DFT results

rhombohedral Zn$_{3}$Sr$_{4}$ in R-3m, #166 was studied in r²SCAN, where its closest Sr–Zn contact distance equals 3.30 Å.